We ran r²SCAN+rVV10 on butylphosphonic acid adsorbed on hydroxylated monoclinic ZrO2(-111), with 4.5 bridging OH per nm² (1.33 nm² cell) (remark: includes a rearrangement of the surface) and found that its minimum O(molecule)–Zr(surface) distance is 2.14 Å, its minimum H(molecule)–O(surface) distance is 1.39 Å, its maximum fractional increase in the molecule's O-H bond length upon adsorption is 12 % and its net Bader charge of the adsorbed molecule is -0.06 e.